vdW-DF predicts that a neutral Ir vacancy (site 2 of 3) in La2Ir4CuGa3 (P-4m2) (30-atom cell, from the pure elements) (remark: doubtful: it includes the strain energy of another functional's geometry) has an E_form of 0.85 eV.

MS1 gives a neutral Ti-on-Nb antisite defect (site 2 of 5) in AlNb14Ti (P4/mmm) (32-atom supercell, elemental reference states) (remark: doubtful: it includes the strain energy of another functional's geometry) an E_form of 0.13 eV.

MACE-MPA-0 (machine-learned potential) gives a neutral O interstitial in Zn9Ru2La3 (C2/m) (28-atom supercell, elemental reference states) an E_form of -3.63 eV.

PET-OMAD-S (machine-learned potential) predicts that a neutral Se vacancy in SrScAgSSe2 (Cmcm) (36-atom cell, from the pure elements) has an E_form of 2.76 eV.

optB88-vdW gives a neutral In-on-Ag antisite defect in In2Ag (Fm-3m) (In-rich limit, 24-atom supercell) (remark: doubtful) an E_form of 0.33 eV.

hybrid DFT (HSE06) predicts that a neutral H interstitial in La4Pt (I4/m) (25-atom cell, from the pure elements) (remark: doubtful: it includes the strain energy of another functional's geometry) has an E_form of -0.82 eV.

DFT (PBEsol) predicts that a neutral Mo-on-Pd antisite defect (5-fold site) in Pd2MoGe3 (Pmc21) (24-atom supercell, elemental reference states) has an E_form of 2.18 eV.

DFT (r2SCAN) predicts that a neutral vacant Si site (next to 2 Hf, 9 Si, 1 Ti and 2 Zr) in TiZrHf2Si8 (C222) (24-atom supercell, elemental reference states) has an E_form of 2.13 eV.

PET-OMAD-S (machine-learned potential) gives a neutral Ta vacancy (site 3 of 5) in Ta5VC3 (P3m1) (36-atom cell, from the pure elements) an E_form of 4.57 eV.

DFT (PBEsol) gives a neutral vacant Ni site in Ni2CoFe (P4/mmm) (32-atom supercell, elemental reference states) an E_form of 2.20 eV.

DFT (r2SCAN) gives a neutral Sn vacancy in Ba3Pt7Sn2 (C2/m) (36-atom cell, from the pure elements) an E_form of 0.93 eV.

OFR2 gives a neutral vacant Ti site in PtTi2Si2 (P4/mbm) (30-atom supercell, elemental reference states) (remark: doubtful: it includes the strain energy of another functional's geometry) an E_form of 2.20 eV.